DFT results

We ran r2SCAN+SOC on neutral Ir_Al in Hf3IrAu2Al3 (P31m) (27-atom simulation cell, with respect to the elemental phases) (remark: doubtful: it includes the strain energy of another functional's geometry) and found that its defect formation energy is 1.1 eV.
We ran vdW-DF3-opt2 on Zr_Ti in Ti2InS (R-3m) (substituted fraction x = 1/14) and found that its density of states within about 0.4 eV of the Fermi level is 0.826 states/eV per atom.
When CrPd14Ag (P4/mmm) is calculated with DFT (PBEsol), the density of states within about 0.4 eV of the Fermi level is 1.369 states/eV per atom, the spin polarisation near the Fermi level is 19.68 % and the largest spin moment on one atom is 2.771 μB.
When CuAuSn(1 0 0) (I4/mmm) (slab thickness = 6.1 Å) is calculated with DFT (PBEsol) (remark: doubtful: the k-mesh, or the interpolation on it, may be too coarse), the work function is 4.6 eV.
We ran DFT (r2SCAN) on Y4Ag4Se3STe4 (Cm) and found that its mean distance from Se to its 7 nearest neighbours is 3.071 Å and its mean distance from S to its 7 nearest neighbours is 3.036 Å.
We ran DFT (PBEsol) on In_Ir (site 1 of 2) in Hf2MnFeIr2Al2 (P-4m2) (substituted fraction x = 1/8) and found that its density of states within about 0.4 eV of the Fermi level is 0.745 states/eV per atom, its spin polarisation near the Fermi level is -33.17 %, its net spin moment of the cell is 2.353 μB and its largest spin moment on one atom is 0.673 μB.
When BaLa2Se3(10-10) (P-3m1) (slab thickness = 3.8 Å) is calculated with DFT (r2SCAN), the mean distance to the nearest neighbour is 2.804 Å, the distance between the film's outermost nuclei is 2.049 Å and the shortest distance between two atoms is 2.687 Å.
We ran hybrid DFT (HSE06) on the (110) surface of Rb2MgCdF6 (Fm-3m) (6.0 Å film) and found that its calculated smallest direct gap is 5.347 eV.
We ran TM on Pd2AuZn6 (P-62m) (remark: doubtful: it includes the strain energy of another functional's geometry) and found that its energy of formation is -0.3 eV/atom.
When TiPtCuAl (F-43m) is calculated with DFT (r2SCAN), the volume is 14 Å³/atom.
When the (110) surface of Sr2PtH6 (Cmce) (7.7 Å film) is calculated with DFT (PBEsol), the electron affinity is 2.0 eV.
We ran DFT (PBEsol) on Nb substituting for Sc in ScAu2Zn (Fm-3m) (12.5% Nb) and found that its density of states within about 0.4 eV of the Fermi level is 0.466 states/eV per atom.